Simulation summary

formula & symmetry & case & method & remark & result \\
\hline
wurtzite GaN with Y on 41.7% of the cation sites & - & stress-free, one quasi-random Ga28Y20N48 cell, uniform polarization reversal through the layered hexagonal structure & r2SCAN+rVV10 & - & volume per cation site (at the transition state) 27.19 Å³; c/a ratio (at the transition state) 1.326; computed band gap (at the transition state) 1.59 eV \\
In-Ga-Zn oxide (amorphous, 1:3:6 metal atomic ratio) & - & Ga atom (neighbours O at 1.82, 1.82 and 1.86 Å; nearest metal Ga at 2.63 Å; 2.13 Å from the defect) at an O vacancy (charge +1; the missing O was bonded to 2 Ga and 1 Zn; nearest metals Ga at 1.1 Å, Ga at 2.1 Å, Zn at 2.4 Å, Zn at 3.1 Å and Zn at 3.6 Å) & LAK on r2SCAN geometries & not checked against measurements; a learned potential made the glass; the isotropic part lacks core polarization; this form is never the stable one in HSE06 & isotropic ⁶⁹Ga hyperfine coupling 701 MHz; principal ⁶⁹Ga hyperfine value (smallest in size) 633 MHz; principal ⁶⁹Ga hyperfine value (middle in size) 637 MHz; principal ⁶⁹Ga hyperfine value (largest in size) 832 MHz \\
(110) surface of molybdenum with a 2×1 superstructure of oxygen in threefold hollows at half-monolayer coverage & - & O atom (in C5MoO5; bonded to C, and to Mo of the surface; O-C 1.25 Å, O-surface Mo 2.17 Å) of reacted Mo(CO)6 (split into C5MoO5 (on Mo and O) and CO (on Mo)), coverage 0.89 per nm² & r2SCAN ΔSCF on r2SCAN+rVV10 geometries & not checked against measurements; other products may be lower & core-level O 1s binding-energy shift (relative to O bonded to C in gaseous hexacarbonylmolybdenum, after adding the adsorbate-free surface's work function) -3.77 eV; initial-state part of the O 1s shift (relative to O bonded to C in gaseous hexacarbonylmolybdenum, after adding the adsorbate-free surface's work function) -0.71 eV; final-state (screening) part of the O 1s shift (relative to O bonded to C in gaseous hexacarbonylmolybdenum, after adding the adsorbate-free surface's work function) -3.06 eV \\
an adlayer of EtCp on Ru(0001) & - & 1.59 nm² cell & rev-vdW-DF2 & - & work function (2.5 per nm²) 3.60 eV; mean Bader charge per adsorbate (2.5 per nm²) -0.48 e; work function (3.1 per nm²) 3.59 eV; mean Bader charge per adsorbate (3.1 per nm²) -0.46 e; work function (4.4 per nm²) 3.75 eV; mean Bader charge per adsorbate (4.4 per nm²) -0.40 e \\
amorphous SiO$_{2}$ surface model (OH coverage = 4.1 nm⁻²) & - & band of the O-H stretch of hydrogen-bonded OH bonded to Hf and Si (one mode per cell) at the reacting site after the step O-H* + HfCl4 → O-HfCl3* + HCl, 1.5 nm² cell & rev-vdW-DF2 & one small patch, and a learned potential made the glass; the product may have lower forms & mean length of the stretching bonds 0.993 Å \\
freestanding ($\bar{1}$01)-oriented monoclinic HfO$_{2}$ (P21/c) thin film with a thickness of 8 cation layers & - & with 3 × (O replaced by 2 F) on each face per 35 Å² cell & one-shot HSE06 on r2SCAN+rVV10 orbitals and geometries & not checked against measurements & surface energy (mean of both faces, relative to the crystal and free HF and H2O at 0 K) -0.90 J/m2; energy relative to the bulk monoclinic (P21/c) phase and free HF and H2O at 0 K -242.4 meV per cation; energy change from the bare film (per O replaced by 2 F, taking up HF and giving off H2O, negative if favorable) -1.709 eV; change in ionisation energy from the bare film (from the bulk band edge, mean of both faces) 1.40 eV \\
monoclinic β polymorph of Ga$_{2}$O$_{3}$ (C2/m) with Ga-site Ta doping (site fraction 4.17%, dopant density 1.6×10²¹/cm³) & - & periodic array of neutral dopants, site beside 6 O, at the undoped r2SCAN lattice, no spin-orbit coupling & r2SCAN meta-GGA & not checked against measurements & Fermi level above the conduction band edge (undoped host with as many electrons in jellium) 1.364 eV \\
(0001)-oriented wurtzite Al$_{0.67}$Sc$_{0.33}$N between shorted (111)-oriented gold electrodes & - & 8 cation planes thick, ordered alloy with zigzag chains of the rarer cation, fcc Au strained to fit the film, abrupt single-domain model & RPBE on r2SCAN+rVV10 geometries & the same calculation in r2SCAN+rVV10 missed its lab check; an electrode reconstructed; includes any change in the interface's bonding & change in the electron barrier on polarization switching (pointing away from the electrode minus toward it) 0.66 eV \\
gas-phase reaction ZrEtCl3 → ZrCl3 + Et & - & - & CCSD(T)//PBE0-D3(BJ) & not checked against measurements & bond dissociation enthalpy at 298 K 275.6 kJ/mol \\
MeNH2 adsorbed on β-Si3N4(0001) with 6.0 NH2 and 6.0 NH per nm² & - & coverage 0.67 per nm², intact & RPA+rSE@PBEsol//r2SCAN+rVV10 & not checked against measurements & adsorption energy (negative if bound) -0.31 eV \\
HfZrO4 & Pc & C on O's site next to N on O's site, polar orthorhombic phase, Hf and Zr in alternate (001) planes, charge +3, on the O site with 2 Hf at 2.04 to 2.13 Å and 1 Zr at 2.17 Å and the O site with 2 Hf at 2.13 to 2.25 Å and 2 Zr at 2.13 to 2.26 Å & r2SCAN meta-GGA & such values missed their lab check & initial-state O 1s binding-energy shift from the perfect crystal (one atom 3.3 Å from the defect's centre, the higher in value of 2 sorts there) 0.71 eV; initial-state O 1s binding-energy shift from the perfect crystal (one atom 3.4 Å from the defect's centre) 0.59 eV; initial-state O 1s binding-energy shift from the perfect crystal (one atom 3.9 Å from the defect's centre) 0.63 eV; initial-state O 1s binding-energy shift from the perfect crystal (one atom 4.0 Å from the defect's centre) 0.63 eV; initial-state O 1s binding-energy shift from the perfect crystal (one atom 4.7 Å from the defect's centre) 0.63 eV \\
amorphous Ga-Zn mixed oxide with a molar Ga-to-Zn ratio of 1:2 & - & O atom (bonded to 2 Ga and 2 Zn; 3.10 Å from the defect) at an O vacancy (charge 0; the missing O was bonded to 2 Ga and 1 Zn; nearest metals Ga at 1.5 Å, Ga at 1.6 Å, Zn at 2.0 Å, Zn at 2.7 Å and Zn at 3.6 Å) & HSE06 on r2SCAN geometries & such values missed their lab check; a learned potential made the glass & quadrupole coupling C_Q of ¹⁷O 2.44 MHz \\
fluorinated monoclinic ZrO2(001), with 7.5 bridging F per nm² & - & recoil ejection of O from the surface, kick along the outward normal to the O atom, which has 2 O-Zr bonds to the surface and lies 0.22 Å below the highest atom, 1.07 nm² cell at 0 K, one trajectory after a recoil of 10.43 eV & r2SCAN molecular dynamics & - & rise of the O (at 65.07 fs) 3.57 Å \\
aqueous-phase scission of the niobium–oxygen bond in NbO(OH)2-ONbO(OH)2 (a molecular model for Nb2O5) by HF & - & plus 3 explicit H2O, etchant conc. 1 M, route beginning with attachment of the incoming group to the metal & B3LYP-D4/C-PCM & this method missed its lab check; a lower path may exist; the metal has fewer neighbors than in many solids, so may react far more easily than its film; the metal may hold too few waters; ωB97M-V's barriers on metals are below measured ones; forms with a further bridge, which can be much lower, were left out & Gibbs energy rise at 25 °C (between the two points that set ωB97M-V's barrier) 84.9 kJ/mol \\
non-resonant production of the La⁺/O⁻ ion pair by electron impact on gaseous LaO & - & - & ωB97M-V//ωB97X-D3(BJ) & not checked against measurements; unsure, as CCSD(T) disagrees; an atom's spin-orbit lowering may be too small & thermochemical threshold energy at 0 K 11.75 eV \\
SiF$_{2}$* on Si-terminated TaSi$_{2}$(10$\bar{1}$2) & - & - & RPBE//rev-vdW-DF2 & the same calculation in rev-vdW-DF2 missed its lab check on binding energies & harmonic free energy of adsorption at 10 Pa (200 °C) -0.06 eV; harmonic free energy of adsorption at 10 Pa (300 °C) 0.19 eV; harmonic free energy of adsorption at 10 Pa (400 °C) 0.43 eV \\
gas-phase ion-pair dissociation e⁻ + SO$_{2}$F$_{2}$ → SO$_{2}$F⁺ + F⁻ + e⁻ & - & - & B2GP-PLYP-D3(BJ)//ωB97X-D3(BJ) & not checked against measurements & thermochemical threshold energy at 0 K 11.65 eV \\
NiCp2 adsorbed on amorphous Al2O3 with 7.2 OH per nm² & - & coverage 0.90 per nm², intact & RPBE-D3//r2SCAN+rVV10 & not checked against measurements; one small patch, and a learned potential made the glass; the surface is metastable, as it has a lower form & adsorption energy (negative if bound) -0.86 eV \\
Mo on Se's site in free-standing monolayer 2H-WSe2 & - & - & r2SCAN+rVV10 & not checked against measurements & formation energy when neutral (from bcc Mo and solid Se) 5.23 eV \\
polar orthorhombic ZrO$_{2}$ (space group 29) with cation-site Ca at 3.12% and compensating O vacancies on 1.56% of the O sublattice & - & (111) film at -1% biaxial strain, one quasi-random Zr31CaO63 cell, uniform polarization reversal through the tetragonal structure & r2SCAN meta-GGA & the same calculation in r2SCAN+rVV10 missed its lab check; real films switch at far lower fields & intrinsic coercive field from the path's steepest slope (forward) 7.4 MV/cm; intrinsic coercive field from the path's steepest slope (backward) 5.7 MV/cm \\
clean TiN(100) & - & Ru atom (bonded to 4 O, and to N of the surface) of intact adsorbed RuO4, coverage 0.86 per nm² & RPBE ΔSCF on r2SCAN+rVV10 geometries & not checked against measurements; partly dissociated, with a bond stretched by over 18%; less sure for a transition metal in a compound & core-level Ru 3d5/2 binding-energy shift (relative to Ru bonded to 4 O in gaseous RuO4, after adding the adsorbate-free surface's work function) -11.85 eV \\
bixbyite In2O3 & Ia-3 & F on O's site next to a vacancy of In, charge -1, spin 1/2, on the In site with 6 O at a mean 2.19 Å, about C1 symmetry, nucleus: In with 6 O at 2.11 to 2.27 Å, 2.27 Å from the atom with the most spin & r2SCAN on HSE06 geometries & this charge is never the stable one; the sign means little, as η is near 1 & quadrupole coupling eQVzz/h of ¹¹⁵In -186 MHz \\
Cu2O & Pn-3m & Al on Cu's site & r2SCAN with HSE06 band edges & spin-orbit coupling matters here, and is left out & transition level above valence band (+2/+1) 0.49 eV; transition level below conduction band (+2/+1) 1.54 eV; transition level above valence band (+1/0) 1.21 eV; transition level below conduction band (+1/0) 0.83 eV \\
NiSi (bare (010) surface, Pnma, b = shortest axis) & - & etch step Cl2(g) → Cl (on 1 Si) + Cl (on 2 Ni) (Cl2 breaking its Cl-Cl bond), 1.13 nm² cell & r2SCAN+rVV10 & the surface is metastable, as it has a lower form & zero-point correction to the reaction energy (from the separated reactants to the product) 0.02 eV \\